Computed values

Calculations on the (13 11 -1) face of copper (Cu) (space group Fm-3m, no. 225) (non-reconstructed, misoriented from the (110) plane) with DFT-PBEsol (remark: not checked against measurements) yield a work function of 4.5 eV.